| Formula | Symmetry | Case | Functional | Result |
|---|---|---|---|---|
| Pd6CoAl2 | Fmmm | +1% biaxial strain in the (001) plane | DFT (PBEsol) | longest distance from Al to its first shell of neighbours 2.972 Å; strain normal to the (001) plane -1.304 % |
| rhombohedral ordered AlP₀.₅As₀.₅ | R3m, rhombohedral | -0.8% (10-10) biaxial strain | HSE06 hybrid DFT | longest distance from Al to its first shell of neighbours 2.441 Å; strain normal to the (10-10) plane 0.527 % |
| kyanite (Al₂SiO₅) | - | -3.6% (100) biaxial strain | r2SCAN meta-GGA | longest distance from Al to its first shell of neighbours 1.975 Å; strain normal to the (100) plane 2.022 % |
| orthorhombic MnFe₁₄Al | Cmmm, orthorhombic | +1.5% strain applied along the [001] axis | DFT (PBEsol) | longest distance from Al to its first shell of neighbours 2.793 Å; mean transverse strain -0.382 % |
| monoclinic ordered ZnGa₀.₅Al₀.₅ | C2/m, monoclinic | +2.4% (001) biaxial strain | r2SCAN meta-GGA | longest distance from Al to its first shell of neighbours 2.882 Å; strain normal to the (001) plane -3.462 % |
| triclinic C₆H₆AlIO₂ | P-1, triclinic | under 0.5 GPa | HSE06+D3 | longest distance from Al to its first shell of neighbours 1.713 Å; change in volume -4.321 % |
| orthorhombic LaYAl₂O₆ | Imm2, orthorhombic | -1.6% strain applied along the [100] axis | r2SCAN meta-GGA | longest distance from Al to its first shell of neighbours 1.934 Å; mean transverse strain 0.352 % |
| orthorhombic GaAlS₃ | Cmc2₁, orthorhombic | -2.25% (010) biaxial strain | HSE06+D3 | longest distance from Al to its first shell of neighbours 2.465 Å; strain normal to the (010) plane 1.460 % |
| orthorhombic Ag₃Au₅Al₆ | Amm2, orthorhombic | under 7.5 GPa | r2SCAN meta-GGA | longest distance from Al to its first shell of neighbours 3.368 Å; change in volume -5.458 % |
| monoclinic Rb₂Al₂BiAsH₂ | Pm, monoclinic | -2.4% strain applied along the [010] axis | HSE06 hybrid DFT | longest distance from Al to its first shell of neighbours 1.661 Å; mean transverse strain 0.600 % |
| orthorhombic Ti₆W₅Al | Immm, orthorhombic | -3% strain applied along the [100] axis | r2SCAN meta-GGA | longest distance from Al to its first shell of neighbours 3.206 Å; mean transverse strain 1.124 % |
| orthorhombic GaAl₅As₆ | Pmm2, orthorhombic | under 2 GPa | DFT (PBEsol) | longest distance from Al to its first shell of neighbours 2.440 Å; change in volume -2.591 % |
| GaAl4AsSb4 | Imm2 | at 3 GPa | r2SCAN meta-GGA | longest distance from Al to its first shell of neighbours 2.638 Å; change in volume -4.565 % |
| monoclinic ordered In₀.₇₅Al₀.₂₅P₀.₇₅As₀.₂₅ | Cm, monoclinic | +2.4% (010) biaxial strain | r2SCAN meta-GGA | longest distance from Al to its first shell of neighbours 2.503 Å; strain normal to the (010) plane -1.445 % |
| CaTi2O4-type MgAl₂O₄ | - | - | r2SCAN meta-GGA | longest distance from Al to its first shell of neighbours 1.974 Å |
| orthorhombic Zr₃Rh₂PdAlIn₂ | Amm2, orthorhombic | -1% (001) biaxial strain | r2SCAN meta-GGA | longest distance from Al to its first shell of neighbours 3.100 Å; strain normal to the (001) plane 0.983 % |
| FeAlSi2 | Cmcm | +4.5% uniaxial strain along [001] | r2SCAN meta-GGA | longest distance from Al to its first shell of neighbours 2.872 Å; mean transverse strain -0.986 % |
| orthorhombic PtCu₃Al | Imm2, orthorhombic | - | r2SCAN meta-GGA | longest distance from Al to its first shell of neighbours 2.875 Å |
| orthorhombic In₅AlP₅Sb | Pmm2, orthorhombic | -1% strain applied along the [100] axis | r2SCAN meta-GGA | longest distance from Al to its first shell of neighbours 2.427 Å; mean transverse strain 0.273 % |
| InAl7N2P6 | Pmm2 | +1.2% uniaxial strain along [010] | r2SCAN meta-GGA | longest distance from Al to its first shell of neighbours 2.405 Å; mean transverse strain -0.345 % |
| orthorhombic Y₂GaAl₄Si | Amm2, orthorhombic | +0.75% (001) biaxial strain | r2SCAN meta-GGA | longest distance from Al to its first shell of neighbours 3.456 Å; strain normal to the (001) plane -0.816 % |
| orthorhombic AgAlO₂ | - | - | r2SCAN meta-GGA | longest distance from Al to its first shell of neighbours 1.763 Å |
| orthorhombic Ba₃GeAlSn₂ | Imm2, orthorhombic | - | r2SCAN meta-GGA | longest distance from Al to its first shell of neighbours 2.732 Å |
| orthorhombic MnAl₂Ge | Cmcm, orthorhombic | -1.5% (010) biaxial strain | DFT (PBEsol) | longest distance from Al to its first shell of neighbours 3.079 Å; strain normal to the (010) plane 1.723 % |
| Al3GaP4S12Se4 | P1 | - | r2SCAN meta-GGA | longest distance from Al to its first shell of neighbours 2.397 Å |
| orthorhombic Al₆N₃P₂As | Pmm2, orthorhombic | under 16 GPa | r2SCAN meta-GGA | longest distance from Al to its first shell of neighbours 2.301 Å; change in volume -9.346 % |
| Ta3WAl12 | Immm | - | r2SCAN meta-GGA | longest distance from Al to its first shell of neighbours 2.861 Å |
| orthorhombic Ti₂CrCoPt₂Al₂ | Pmmm, orthorhombic | +0.75% strain applied along the [100] axis | DFT (PBEsol) | longest distance from Al to its first shell of neighbours 3.090 Å; mean transverse strain -0.259 % |
| orthorhombic Sr₂NiAuAl₄ | Amm2, orthorhombic | -2% (001) biaxial strain | r2SCAN meta-GGA | longest distance from Al to its first shell of neighbours 2.965 Å; strain normal to the (001) plane 1.395 % |
| orthorhombic ordered SrIn₀.₇₅Al₀.₂₅ | Pmm2, orthorhombic | - | r2SCAN meta-GGA | longest distance from Al to its first shell of neighbours 2.962 Å |
| orthorhombic In₂Al₂NAs₃ | Pmm2, orthorhombic | -1% strain applied along the [001] axis | r2SCAN meta-GGA | longest distance from Al to its first shell of neighbours 1.901 Å; mean transverse strain 0.355 % |
| orthorhombic TaMoAuAl₅ | Pmm2, orthorhombic | -0.5% (100) biaxial strain | r2SCAN meta-GGA | longest distance from Al to its first shell of neighbours 3.001 Å; strain normal to the (100) plane 0.469 % |